Simulation summary

At the RPBE//r²SCAN+rVV10 level, the etch step HBr(g) → Br (on 3 Co) + H (on 3 Co) (HBr breaking its H-Br bond) on clean Co(0001) slab (surface area of 0.84 nm² per cell) (remark: not checked against measurements) shows a reaction energy referenced to the separated reactants of -1.48 eV.
According to rev-vdW-DF2//r²SCAN+rVV10, the reaction Ru(chd)(CO)3 → Ru(chd)(CO)2* + CO (Ru(chd)(CO)3 = tricarbonyl(1,3-cyclohexadiene)ruthenium) at a full inhibitor layer of acetylacetone (enol) (bound by Hacac + NH2* → C5H7O2* + NH3; 3.4 per nm²), less one molecule per cell, on amorphous Si3N4 with 4.3 NH2 and 4.3 NH per 100 Å² of surface (A = 1.16 nm² per cell) (remark: not checked against measurements; its edge-sharing tetrahedra may be unusually reactive; one patch of a glass that a learned potential made; the slab has a lower form) has a ΔE, separated reactants → adsorbed products of 1.79 eV and a ΔEr for non-interacting reactants going to non-interacting products of 1.58 eV.